Simulation summary

At the HSE06 level, ZnTlAlSeTe3 (P1) shows a theoretical band gap of 1.1 eV.